AM05 run on NbW2Mo [P2/m], +1% biaxial strain in the (001) plane finished: density of states within about 0.2 eV of the Fermi level = 0.421 states/eV per atom, mean Fermi velocity = 7.715 10⁵ m/s, energy relative to the unstrained cell = 4.411 meV/atom, mean in-plane stress, positive in tension = 4.439 GPa
DFT-LDA run on ScPbPI2 [P-6m2, #187] finished: mean electron mass = 0.88 electron masses